Computed values

- Co4Ti3Mn [Im-3m]: optB88-vdW net magnetization 0.8 μ_B/atom
- ScZrTi2As2 [I4mm]: WC density of states within about 0.2 eV of the Fermi energy 0.762 states/eV per atom
- Mg2Cd3S2Se3 [R3m]: DFT (PBEsol) theoretical Eg^dir 1.024 eV
- TaIrCo4 [F-43m]: r2SCAN+rVV10 average volume per atom 12 Å³/atom
- Sc2S2Te [Immm], +3% biaxial strain in the (100) plane: HSE06 hybrid DFT theoretical band gap 1.5 eV
- Cs2SiS3 [C2/m]: r2SCAN+D4 (remark: without LO-TO splitting) highest optical phonon frequency at Γ 586 cm-1
- Ni5Al2 [R-3m]: HSE06 hybrid DFT average volume per atom 11 Å³/atom
- Cs4AgI3 [Cmmm], at 4 GPa: vdW-DF3-opt1 theoretical Eg^dir 1.468 eV